DFT results

Formula  Symmetry  Method  Incompressibility [GPa]
Na<sub>2</sub>ReO<sub>3</sub>  C2/m  r2SCAN  96
Y<sub>2</sub>Sc<sub>3</sub>Rh<sub>2</sub>  C2/m  PBEsol  71
Rb2ZrAs2  Ibam  r2SCAN  22
GdCoAl<sub>5</sub>  P4/mmm  r2SCAN  98
ScZr<sub>2</sub>In  P4/mmm  PBEsol  92
Ti8Si  I4/mmm  r2SCAN  121
hafnium(IV) silicate  F-43m  r2SCAN  115
palladium(II) metaarsenate  P-31m  r2SCAN  167